{"compound": "Nb2VSn", "space_group": "Ama2", "method": "PBE", "energy of mixing from V3Sn and Nb3Sn in the Pm-3n structure [meV/atom]": 30.23}